Ba2Mg4AgAuSi2 (Amm2, No. 38) | DFT (r2SCAN) | mean interatomic distance between silver and its 5 nearest neighbouring atoms: 2.848 angstrom